DFT results

Ca4Bi2O [Pnma] by r2SCAN => shear modulus μ 23 GPa, modulus of elasticity in tension 58 GPa
LiBeSb [F-43m] by r2SCAN+rVV10 => density 4.54 g/cm³, decomposition energy (negative if stable) -13 meV per atom, E_coh per atom 3.11 eV atom⁻¹